Relaxed structures from a DFT study of Ge on Si's site at the Frank partial of vacancy type in Si (Fd-3m)

They can include metastable forms and reference structures, such as a clean host or a free molecule. Learned potentials proposed many of the starting structures, and made any amorphous part.

The defect in the dipole's cell (GeSi615, charge -2), relaxed in r2SCAN:
616
Lattice="21.269 -20.057 -2.2998 19.0102 20.057 1.6686 0 0 15.3992" pbc="T T T"
Si 31.874 -7.038 -0.554
Si 34.045 -6.03 -0.585
Si 34.065 -3.639 -0.609
Si 29.603 -3.138 -0.603
Si 36.295 -2.777 -0.621
Si 23.007 -13.387 -0.36
Si 23.044 -11.035 -0.364
Si 29.728 -10.602 -0.445
Si 25.274 -10.168 -0.393
Si 25.311 -7.809 -0.392
Si 20.749 -7.3 -0.355
Si 27.5 -6.803 -0.43
Si 27.531 -4.425 -0.414
Si 22.942 -4.221 -0.355
Si 18.592 -1.135 -0.362
Si 18.449 -17.27 -0.338
Si 20.72 -16.52 -0.347
Si 20.751 -14.171 -0.34
Si 16.191 -13.319 -0.303
Si 16.207 -10.957 -0.294
Si 18.49 -10.34 -0.329
Si 18.507 -8.021 -0.336
Si 14.022 -6.882 -0.293
Si 20.738 -4.992 -0.348
Si 14.037 -4.548 -0.329
Si 16.343 -4.169 -0.343
Si 22.755 -1.941 -0.282
Si 11.763 -9.719 -0.195
Si 11.732 -7.332 -0.164
Si 24.863 -1.119 -0.207
Si 7.361 -6.06 -0.084
Si 24.832 1.148 -0.111
Si 7.394 -3.643 -0.043
Si 9.662 -2.891 -0.049
Si 2.824 -0.385 0.042
Si 27.109 1.382 0.046
Si 7.308 0.432 0.129
Si 9.544 -0.353 0.242
Si 30.74 0.364 1.08
Si 32.979 -0.418 1.192
Si 30.753 -3.883 1.325
Si 32.926 -2.852 1.31
Si 13.174 -1.366 1.277
Si 39.715 -0.376 1.305
Si 37.473 0.404 1.282
Si 30.734 -6.308 1.374
Si 15.452 -1.134 1.436
Si 30.625 2.905 1.368
Si 32.893 3.658 1.365
Si 32.926 6.076 1.406
Si 26.376 -13.266 1.538
Si 26.415 -10.891 1.527
Si 28.59 -9.885 1.487
Si 28.637 -7.498 1.482
Si 24.144 -7.144 1.541
Si 26.331 -3.866 1.535
Si 15.419 1.132 1.532
Si 28.553 7.353 1.49
Si 28.523 9.738 1.52
Si 21.868 -17.286 1.576
Si 24.123 -16.493 1.569
Si 17.327 -14.119 1.614
Si 24.15 -14.131 1.561
Si 19.605 -13.42 1.589
Si 19.635 -11.081 1.591
Si 21.892 -10.318 1.565
Si 15.114 -10.096 1.639
Si 21.913 -7.984 1.565
Si 15.112 -7.751 1.626
Si 17.403 -7.242 1.592
Si 17.422 -4.944 1.583
Si 24.14 -4.816 1.56
Si 19.642 -4.228 1.58
Si 12.966 -3.655 1.594
Si 19.606 -1.921 1.572
Si 21.749 -1.153 1.638
Si 17.528 1.955 1.608
Si 26.265 6.898 1.616
Si 24.081 10.974 1.617
Si 24.097 13.336 1.625
Si 12.84 -10.65 1.711
Si 26.076 -1.578 1.721
Si 21.691 1.148 1.687
Si 17.344 4.235 1.681
Si 23.942 4.183 1.666
Si 12.757 4.436 1.738
Si 26.248 4.564 1.652
Si 19.548 5.007 1.673
Si 19.539 7.314 1.678
Si 14.977 7.823 1.715
Si 21.78 8.036 1.658
Si 15.017 10.182 1.717
Si 21.798 10.356 1.652
Si 17.246 11.051 1.688
Si 17.283 13.403 1.684
Si 19.538 14.188 1.663
Si 19.571 16.538 1.669
Si 21.842 17.288 1.66
Si 8.416 -7.003 1.825
Si 10.661 -6.375 1.786
Si 10.662 -3.956 1.835
Si 23.834 1.912 1.792
Si 12.789 6.814 1.754
Si 10.562 10.616 1.769
Si 3.981 -3.557 1.91
Si 6.25 -2.809 1.899
Si 3.995 2.793 1.944
Si 10.684 3.147 1.931
Si 6.227 3.65 1.935
Si 6.245 6.042 1.91
Si 8.415 7.052 1.878
Si 6.195 -0.397 2.029
Si 27.687 0.132 2.029
Si 3.96 0.402 1.979
Si 10.558 0.681 2.224
Si 29.728 -0.666 2.949
Si 12.598 -0.117 3.144
Si 34.093 0.413 3.143
Si 34.062 -3.636 3.239
Si 29.602 -3.134 3.242
Si 36.294 -2.776 3.229
Si 36.33 -0.385 3.192
Si 31.875 -7.04 3.296
Si 34.044 -6.028 3.264
Si 34.038 2.826 3.273
Si 36.308 3.575 3.262
Si 29.624 3.97 3.336
Si 31.87 7.019 3.348
Si 29.728 -10.602 3.405
Si 27.5 -6.802 3.419
Si 27.531 -4.423 3.435
Si 16.449 -1.899 3.382
Si 29.626 6.389 3.386
Si 18.447 -17.271 3.511
Si 20.719 -16.521 3.503
Si 20.751 -14.172 3.509
Si 23.006 -13.387 3.489
Si 16.191 -13.319 3.547
Si 23.043 -11.035 3.485
Si 18.49 -10.34 3.521
Si 25.273 -10.168 3.457
Si 18.507 -8.021 3.514
Si 25.311 -7.809 3.458
Si 20.749 -7.299 3.494
Si 20.739 -4.992 3.501
Si 14.036 -4.549 3.521
Si 16.343 -4.169 3.507
Si 22.942 -4.22 3.494
Si 18.591 -1.135 3.487
Si 18.533 1.166 3.537
Si 14.211 1.592 3.452
Si 25.174 7.766 3.547
Si 25.173 10.111 3.534
Si 27.446 10.666 3.463
Si 16.207 -10.957 3.555
Si 14.021 -6.883 3.556
Si 22.757 -1.94 3.567
Si 24.866 -1.119 3.64
Si 20.677 1.935 3.602
Si 27.319 3.671 3.578
Si 13.956 3.879 3.639
Si 20.643 4.242 3.595
Si 16.147 4.829 3.616
Si 22.863 4.958 3.59
Si 16.144 7.158 3.632
Si 22.884 7.257 3.58
Si 18.375 7.999 3.608
Si 18.397 10.332 3.608
Si 13.876 10.904 3.648
Si 20.653 11.097 3.582
Si 13.915 13.279 3.637
Si 20.684 13.437 3.583
Si 16.14 14.147 3.612
Si 22.961 14.136 3.558
Si 16.167 16.509 3.604
Si 18.423 17.304 3.597
Si 11.763 -9.721 3.653
Si 11.732 -7.333 3.685
Si 24.831 1.148 3.737
Si 11.652 7.511 3.692
Si 11.701 9.899 3.688
Si 7.361 -6.059 3.766
Si 7.394 -3.642 3.807
Si 9.662 -2.891 3.802
Si 9.537 3.893 3.849
Si 9.557 6.32 3.801
Si 2.825 -0.385 3.893
Si 0.581 0.394 3.869
Si 27.109 1.382 3.894
Si 7.363 2.865 3.863
Si 7.309 0.432 3.979
Si 9.544 -0.353 4.092
Si 30.745 0.369 4.927
Si 32.981 -0.417 5.043
Si 13.175 -1.366 5.127
Si 37.466 0.403 5.129
Si 30.733 -6.306 5.222
Si 30.752 -3.879 5.173
Si 32.927 -2.85 5.16
Si 39.711 -0.376 5.153
Si 30.625 2.906 5.22
Si 32.893 3.658 5.215
Si 28.59 -9.884 5.336
Si 28.638 -7.496 5.331
Si 15.453 -1.134 5.286
Si 32.926 6.075 5.256
Si 28.555 7.347 5.336
Si 21.868 -17.286 5.425
Si 24.123 -16.492 5.418
Si 24.15 -14.131 5.411
Si 19.605 -13.42 5.439
Si 26.377 -13.265 5.388
Si 19.635 -11.081 5.44
Si 26.415 -10.89 5.376
Si 21.892 -10.317 5.415
Si 21.913 -7.984 5.414
Si 17.403 -7.242 5.442
Si 24.144 -7.144 5.39
Si 17.422 -4.944 5.433
Si 24.14 -4.815 5.409
Si 19.642 -4.228 5.429
Si 26.331 -3.865 5.385
Si 12.966 -3.655 5.444
Si 19.606 -1.921 5.421
Si 15.42 1.132 5.382
Si 28.524 9.734 5.368
Si 17.327 -14.119 5.464
Si 15.114 -10.096 5.488
Si 15.112 -7.751 5.476
Si 21.749 -1.153 5.486
Si 21.69 1.148 5.537
Si 17.528 1.954 5.458
Si 17.344 4.235 5.531
Si 23.942 4.183 5.515
Si 26.248 4.563 5.501
Si 19.548 5.007 5.524
Si 26.265 6.897 5.466
Si 19.538 7.314 5.528
Si 21.78 8.036 5.508
Si 21.797 10.355 5.502
Si 24.08 10.973 5.467
Si 17.246 11.05 5.538
Si 24.097 13.336 5.475
Si 17.283 13.403 5.534
Si 19.538 14.188 5.513
Si 19.571 16.538 5.519
Si 21.842 17.288 5.51
Si 12.84 -10.65 5.561
Si 10.661 -6.375 5.635
Si 26.075 -1.578 5.57
Si 23.832 1.912 5.64
Si 12.757 4.436 5.588
Si 12.788 6.814 5.604
Si 14.977 7.822 5.565
Si 15.017 10.182 5.567
Si 10.564 10.615 5.62
Si 8.416 -7.004 5.673
Si 10.662 -3.957 5.684
Si 6.25 -2.809 5.749
Si 8.416 7.052 5.728
Si 3.981 -3.558 5.76
Si 3.962 0.402 5.829
Si 3.996 2.794 5.793
Si 10.684 3.148 5.78
Si 6.228 3.651 5.785
Si 6.246 6.042 5.76
Si 6.196 -0.397 5.878
Si 27.686 0.131 5.875
Si 10.559 0.68 6.074
Si 29.729 -0.665 6.79
Si 36.33 -0.385 7.042
Si 12.599 -0.117 6.993
Si 34.093 0.412 6.995
Si 31.874 -7.04 7.145
Si 34.044 -6.028 7.114
Si 34.061 -3.636 7.089
Si 29.605 -3.133 7.091
Si 36.293 -2.776 7.078
Si 34.039 2.825 7.123
Si 36.308 3.574 7.112
Si 16.45 -1.898 7.232
Si 29.624 3.971 7.187
Si 29.625 6.39 7.237
Si 31.87 7.019 7.198
Si 23.007 -13.386 7.339
Si 23.044 -11.034 7.335
Si 29.728 -10.603 7.255
Si 25.274 -10.167 7.307
Si 25.312 -7.808 7.308
Si 20.749 -7.3 7.344
Si 27.501 -6.8 7.269
Si 27.531 -4.421 7.284
Si 22.942 -4.22 7.344
Si 18.593 -1.135 7.337
Si 14.211 1.592 7.302
Si 27.447 10.666 7.31
Si 18.448 -17.27 7.361
Si 20.72 -16.52 7.353
Si 20.751 -14.171 7.359
Si 16.191 -13.319 7.397
Si 16.207 -10.958 7.405
Si 18.49 -10.34 7.37
Si 18.507 -8.021 7.364
Si 14.022 -6.882 7.406
Si 20.738 -4.992 7.351
Si 14.037 -4.548 7.371
Si 16.343 -4.169 7.357
Si 22.755 -1.941 7.415
Si 18.535 1.167 7.388
Si 27.319 3.67 7.427
Si 20.644 4.241 7.445
Si 22.864 4.958 7.44
Si 22.884 7.256 7.43
Si 25.175 7.766 7.396
Si 25.173 10.111 7.384
Si 20.653 11.097 7.432
Si 20.684 13.436 7.433
Si 22.961 14.136 7.408
Si 18.422 17.304 7.446
Si 11.762 -9.719 7.503
Si 11.732 -7.332 7.535
Si 24.862 -1.118 7.487
Si 20.679 1.934 7.453
Si 13.956 3.879 7.489
Si 16.148 4.829 7.466
Si 16.144 7.158 7.482
Si 11.652 7.51 7.542
Si 18.375 7.999 7.458
Si 11.701 9.897 7.538
Si 18.397 10.332 7.458
Si 13.876 10.904 7.498
Si 13.914 13.28 7.486
Si 16.14 14.148 7.462
Si 16.166 16.51 7.453
Si 7.361 -6.06 7.615
Si 24.83 1.148 7.585
Si 7.394 -3.643 7.656
Si 9.662 -2.891 7.651
Si 2.824 -0.385 7.741
Si 0.581 0.394 7.716
Si 27.106 1.381 7.739
Si 7.362 2.865 7.713
Si 9.536 3.893 7.699
Si 9.556 6.319 7.651
Si 7.309 0.432 7.829
Si 9.544 -0.353 7.941
Si 30.741 0.366 8.771
Si 32.979 -0.419 8.895
Si 30.752 -3.883 9.021
Si 32.926 -2.853 9.011
Si 13.175 -1.366 8.976
Si 39.715 -0.376 9.001
Si 37.473 0.404 8.975
Si 30.734 -6.308 9.071
Si 15.453 -1.134 9.136
Si 30.625 2.904 9.069
Si 32.894 3.657 9.065
Si 32.926 6.075 9.106
Si 26.376 -13.266 9.237
Si 26.415 -10.89 9.226
Si 28.59 -9.885 9.186
Si 28.638 -7.498 9.181
Si 24.144 -7.144 9.24
Si 26.33 -3.866 9.234
Si 15.42 1.132 9.232
Si 28.553 7.352 9.184
Si 28.523 9.738 9.217
Si 21.868 -17.286 9.275
Si 24.123 -16.492 9.268
Si 17.328 -14.119 9.313
Si 24.15 -14.131 9.261
Si 19.605 -13.42 9.288
Si 19.636 -11.081 9.29
Si 21.892 -10.317 9.265
Si 15.115 -10.095 9.338
Si 21.913 -7.984 9.264
Si 15.113 -7.75 9.325
Si 17.403 -7.242 9.292
Si 17.423 -4.943 9.282
Si 24.139 -4.816 9.258
Si 19.643 -4.227 9.279
Si 12.966 -3.655 9.294
Si 19.607 -1.92 9.271
Si 21.75 -1.153 9.337
Si 17.529 1.954 9.308
Si 26.265 6.897 9.316
Si 24.081 10.973 9.316
Si 24.097 13.336 9.324
Si 12.841 -10.649 9.41
Si 26.068 -1.579 9.418
Si 21.694 1.149 9.388
Si 17.345 4.234 9.381
Si 23.943 4.182 9.366
Si 12.757 4.436 9.438
Si 26.25 4.562 9.352
Si 19.548 5.007 9.373
Si 19.539 7.314 9.378
Si 14.977 7.822 9.414
Si 21.781 8.036 9.358
Si 15.017 10.182 9.417
Si 21.798 10.355 9.351
Si 17.246 11.051 9.388
Si 17.283 13.403 9.383
Si 19.538 14.188 9.362
Si 19.571 16.538 9.368
Si 21.842 17.288 9.36
Si 8.416 -7.004 9.524
Si 10.661 -6.375 9.485
Si 10.662 -3.956 9.534
Si 23.838 1.911 9.492
Si 12.789 6.814 9.454
Si 10.563 10.615 9.469
Si 3.981 -3.557 9.609
Si 6.25 -2.809 9.598
Si 3.996 2.793 9.643
Si 10.684 3.147 9.63
Si 6.227 3.65 9.634
Si 6.245 6.042 9.61
Si 8.415 7.052 9.577
Si 6.195 -0.397 9.728
Si 27.675 0.131 9.719
Si 3.96 0.402 9.678
Si 10.558 0.68 9.924
Si 29.709 -0.683 10.612
Si 12.599 -0.117 10.843
Si 34.106 0.413 10.839
Si 34.065 -3.639 10.937
Si 29.598 -3.143 10.938
Si 36.296 -2.776 10.927
Si 36.339 -0.384 10.887
Si 31.875 -7.039 10.996
Si 34.045 -6.03 10.962
Si 34.04 2.827 10.974
Si 36.308 3.575 10.962
Si 29.623 3.983 11.031
Si 31.871 7.021 11.047
Si 29.728 -10.602 11.105
Si 27.499 -6.804 11.119
Si 27.528 -4.427 11.135
Si 16.45 -1.898 11.082
Si 29.624 6.397 11.083
Si 18.448 -17.27 11.211
Si 20.72 -16.521 11.203
Si 20.751 -14.171 11.209
Si 23.007 -13.387 11.189
Si 16.194 -13.315 11.247
Si 23.043 -11.035 11.185
Si 18.492 -10.338 11.22
Si 25.273 -10.169 11.157
Si 18.508 -8.02 11.214
Si 25.311 -7.81 11.157
Si 20.75 -7.299 11.194
Si 20.739 -4.991 11.201
Si 14.037 -4.548 11.221
Si 16.343 -4.169 11.207
Si 22.943 -4.22 11.194
Si 18.593 -1.135 11.187
Si 18.535 1.167 11.237
Si 14.211 1.592 11.152
Si 25.175 7.766 11.246
Si 25.173 10.111 11.233
Si 27.447 10.666 11.161
Si 16.209 -10.954 11.255
Si 14.022 -6.882 11.256
Si 22.755 -1.94 11.267
Si 24.863 -1.12 11.34
Si 20.679 1.935 11.302
Si 27.321 3.667 11.278
Si 13.956 3.879 11.339
Si 20.644 4.241 11.295
Si 16.148 4.829 11.316
Si 22.864 4.957 11.29
Si 16.144 7.158 11.331
Si 22.884 7.256 11.279
Si 18.375 7.999 11.308
Si 18.397 10.332 11.308
Si 13.877 10.904 11.347
Si 20.653 11.097 11.281
Si 13.915 13.279 11.335
Si 20.684 13.437 11.283
Si 16.14 14.148 11.311
Si 22.962 14.136 11.258
Si 16.167 16.509 11.302
Si 18.423 17.304 11.295
Si 11.763 -9.719 11.353
Si 11.732 -7.332 11.385
Si 24.837 1.146 11.437
Si 11.652 7.511 11.392
Si 11.701 9.898 11.388
Si 7.361 -6.06 11.465
Si 7.394 -3.643 11.506
Si 9.662 -2.891 11.501
Si 9.537 3.893 11.549
Si 9.557 6.319 11.501
Si 2.824 -0.385 11.592
Si 0.58 0.394 11.567
Si 27.117 1.376 11.597
Si 7.362 2.865 11.562
Si 7.308 0.432 11.679
Si 9.544 -0.353 11.791
Ge 30.759 0.38 12.615
Si 33.029 -0.433 12.745
Si 13.175 -1.366 12.826
Si 37.469 0.403 12.829
Si 30.733 -6.303 12.921
Si 30.751 -3.875 12.874
Si 32.935 -2.857 12.861
Si 39.713 -0.376 12.853
Si 30.627 2.955 12.924
Si 32.901 3.669 12.917
Si 28.59 -9.884 13.036
Si 28.638 -7.497 13.031
Si 15.453 -1.134 12.985
Si 32.931 6.083 12.956
Si 28.554 7.35 13.036
Si 21.868 -17.286 13.125
Si 24.123 -16.492 13.118
Si 24.15 -14.131 13.111
Si 19.606 -13.42 13.139
Si 26.377 -13.266 13.087
Si 19.636 -11.081 13.14
Si 26.415 -10.89 13.076
Si 21.892 -10.317 13.115
Si 21.913 -7.984 13.114
Si 17.403 -7.242 13.142
Si 24.144 -7.145 13.09
Si 17.423 -4.943 13.132
Si 24.139 -4.816 13.109
Si 19.643 -4.227 13.129
Si 26.331 -3.867 13.086
Si 12.966 -3.655 13.144
Si 19.606 -1.92 13.122
Si 15.42 1.132 13.082
Si 28.524 9.737 13.068
Si 17.328 -14.118 13.163
Si 15.115 -10.094 13.188
Si 15.113 -7.75 13.176
Si 21.75 -1.153 13.188
Si 21.693 1.149 13.237
Si 17.528 1.954 13.158
Si 17.345 4.235 13.231
Si 23.943 4.182 13.215
Si 26.249 4.563 13.2
Si 19.548 5.007 13.223
Si 26.265 6.897 13.165
Si 19.539 7.314 13.228
Si 21.781 8.036 13.207
Si 21.798 10.355 13.201
Si 24.081 10.973 13.166
Si 17.246 11.051 13.237
Si 24.097 13.335 13.174
Si 17.283 13.403 13.233
Si 19.538 14.188 13.213
Si 19.571 16.538 13.218
Si 21.842 17.288 13.21
Si 12.841 -10.647 13.261
Si 10.661 -6.375 13.335
Si 26.069 -1.582 13.271
Si 23.837 1.911 13.34
Si 12.756 4.436 13.288
Si 12.788 6.814 13.304
Si 14.977 7.823 13.264
Si 15.017 10.182 13.267
Si 10.563 10.616 13.319
Si 8.416 -7.004 13.374
Si 10.662 -3.957 13.384
Si 6.25 -2.809 13.448
Si 8.416 7.052 13.427
Si 3.981 -3.557 13.459
Si 3.96 0.402 13.528
Si 3.996 2.794 13.493
Si 10.684 3.148 13.48
Si 6.228 3.651 13.484
Si 6.246 6.042 13.46
Si 6.195 -0.397 13.578
Si 27.68 0.123 13.585
Si 10.559 0.68 13.773
Si 29.709 -0.678 14.518
Si 36.339 -0.385 14.746
Si 12.599 -0.117 14.693
Si 34.107 0.413 14.7
Si 34.041 2.826 14.823
Si 36.31 3.576 14.811
Si 16.449 -1.898 14.932
Si 29.621 3.986 14.894
Si 29.624 6.4 14.94
Si 31.871 7.023 14.898
Si 14.211 1.592 15.001
Si 27.447 10.666 15.011
Si 18.534 1.167 15.087
Si 27.318 3.671 15.128
Si 20.644 4.241 15.145
Si 22.864 4.958 15.139
Si 22.884 7.256 15.129
Si 25.175 7.766 15.096
Si 25.173 10.111 15.083
Si 20.653 11.097 15.131
Si 20.684 13.437 15.133
Si 22.961 14.136 15.108
Si 18.423 17.304 15.145
Si 20.678 1.934 15.152
Si 13.956 3.879 15.188
Si 16.148 4.829 15.165
Si 16.144 7.158 15.181
Si 11.652 7.511 15.242
Si 18.375 7.999 15.158
Si 11.701 9.898 15.238
Si 18.397 10.332 15.158
Si 13.876 10.904 15.197
Si 13.914 13.279 15.186
Si 16.14 14.148 15.162
Si 16.167 16.51 15.153
Si 0.58 0.395 15.417
Si 7.362 2.865 15.412
Si 9.536 3.893 15.399
Si 9.556 6.319 15.351
